Calculated properties

Compound; Symmetry; System; Theory; WF [eV]
Mn-Fe compound MnFe4; Fmmm; (117) surface plane; DFT (r2SCAN); 4.33
titanium rhodium arsenide (TiRhAs); Pnma; (101) surface plane; DFT-PBEsol; 3.98